First-principles data

SevenNet-l3i5 (machine-learned potential) gives ScVO2Cl2 (Pmm2) (remark: doubtful: it includes the strain energy of another functional's geometry) a formation energy referenced to the Pmmn phases of ScOCl and VOCl of 2.442 meV per atom.